Calculated properties

According to HSEsol, K3SmGa3B12S12I in P6_322, no. 182 (remark: 4f levels left out) has a theoretical band gap of 3.4 eV. As measured, it has an optical gap of 2.35 eV (diffuse reflectance).
According to HISS, Ba5Nb4O15 in P-3m1, no. 164 (on the r2SCAN structure) has a theoretical band gap of 4.8 eV. In experiments on it, the band gap is 3.85 eV (layered perovskite).